Simulation summary

compound  case  functional  remark  result
clean Cu(100)  ordered monolayer of the carboxylic acid C9H18O2 (R-COOH → RCOO* + ½ H2, R = octyl), molecular coverage 4.51 nm⁻², 2 per periodic cell  BEEF-vdW on rev-vdW-DF2 geometries  this kind of calculation missed its lab check; such changes were mostly too negative  work function shift ΔΦ on coating -0.81 eV
clean α-Al2O3(0001) surface  ordered monolayer of the phosphonic acid C4H11O3P (R-PO(OH)2 → RPO3H* + H*, R = butyl, H* on a surface anion), molecular coverage 5.11 nm⁻², 1 per periodic cell  r2SCAN+rVV10 on rev-vdW-DF2 geometries  this kind of calculation missed its lab check; such changes were mostly too negative; protons moved, so the layer isn't quite the equation's product; includes a rearrangement of the surface  Φ_coated − Φ_uncoated (step in E_vac at zero band bending) -0.04 eV